| Crystal | Space group | System | Theory | Remark | Result |
|---|---|---|---|---|---|
| tetragonal Nb4N3 | No. 139 | Cd substitutional on N (Cd_{N}), the lowest of the inequivalent sites | RPBE on r²SCAN geometries | not checked against measurements | defect formation energy of dissolved Cd, chemical potentials set by bulk Cd and N2 8.86 eV |
| Ni atom inserted into amorphous LaAlO3 | - | charge +2, Fermi level at mid-gap, mean over cells' lowest sites | DD-PBE0 on r²SCAN geometries | not checked against measurements; a learned potential made the glass | solution energy with a gas-phase Ni atom as reference -3.35 eV |
| cubic AuAl2 | No. 225 | In substitutional on Al (In_{Al}) | r2SCAN | not checked against measurements | solution energy of In relative to bulk In and bulk Al 0.63 eV |
| cubic NiSi2 | No. 225 | K substitutional on Ni (K_{Ni}), rich limits set by the pure elements or spontaneous vacancies, ignoring other compounds | PBEsol on r²SCAN geometries | not checked against measurements | solution energy of K under Ni-rich conditions, relative to bulk K 8.09 eV; solution energy of K under Si-rich conditions, relative to bulk K 6.74 eV |